Simulation summary

the gas-phase reaction WO2(NMe2)2 → WO2(NMe2) + NMe2 was studied in a collision-limit estimate on ωB97M-V//PBE0-D3(BJ) (remark: not checked against measurements), where its log10 of the upper limit to the high-pressure-limit rate constant (s⁻¹) at 200 °C equals -19.6, its log10 of the upper limit to the high-pressure-limit rate constant (s⁻¹) at 300 °C equals -12.6 and its log10 of the upper limit to the high-pressure-limit rate constant (s⁻¹) at 400 °C equals -7.8.